Simulation summary

BiFeLaBaO6 (space group Cm) | SevenNet-0 (machine-learned potential) | lowest optical phonon at the zone centre (negative if imaginary): -71.88 cm⁻¹
IrRbCsCl4Br2 (space group I-4m2) | PBEsol | lowest optical phonon at the zone centre (negative if imaginary): 38.91 cm⁻¹
AlNb3N (space group Cmcm) | PET-MAD-S 1.6 (machine-learned potential) | lowest optical phonon at the zone centre (negative if imaginary): 114.3 cm⁻¹
SnInPd2 (space group P4/mmm) | PBEsol | lowest optical phonon at the zone centre (negative if imaginary): 27.46 cm⁻¹
Zn4HgSSe4 (space group R3m) | Stillinger-Weber (force field) | lowest optical phonon at the zone centre (negative if imaginary): 36.41 cm⁻¹
NbLaS4 (space group I4_1/a) | SevenNet-0 (machine-learned potential) | lowest optical phonon at the zone centre (negative if imaginary): 53.86 cm⁻¹
AgNiPd6 (space group P4/mmm) | MACE-MPA-0 (machine-learned potential) | lowest optical phonon at the zone centre (negative if imaginary): 91.38 cm⁻¹
Co3C (space group R-3c) | PET-OMat-S (machine-learned potential) | lowest optical phonon at the zone centre (negative if imaginary): 119.6 cm⁻¹
Ni9In2Co (space group P4/mmm) | MACE-MPA-0 (machine-learned potential) | lowest optical phonon at the zone centre (negative if imaginary): 86.59 cm⁻¹
Al2SeS (space group P2/m) | PET-MAD-S 1.6 (machine-learned potential) | lowest optical phonon at the zone centre (negative if imaginary): 62.78 cm⁻¹
TiZr4YGe4 (space group P4/m) | SevenNet-l3i5 (machine-learned potential) | lowest optical phonon at the zone centre (negative if imaginary): 89.16 cm⁻¹
Co7K4O16 (space group P2_1) | PET-OMat-S (machine-learned potential) | lowest optical phonon at the zone centre (negative if imaginary): 50.25 cm⁻¹
SeF6 (space group Im-3m), external pressure of 6 GPa | HSE06+D3 | lowest optical phonon at the zone centre (negative if imaginary): -97.77 cm⁻¹
C8H18N2O4 (space group C2/m), external pressure of 4 GPa | rVV10 | lowest optical phonon at the zone centre (negative if imaginary): -94.56 cm⁻¹
PtCa8 (space group Fm-3m) | PET-OMat-S (machine-learned potential) | lowest optical phonon at the zone centre (negative if imaginary): 63.42 cm⁻¹
V3GeN2 (space group P6_3/mmc) | MACE-MPA-0 (machine-learned potential) | lowest optical phonon at the zone centre (negative if imaginary): 47.34 cm⁻¹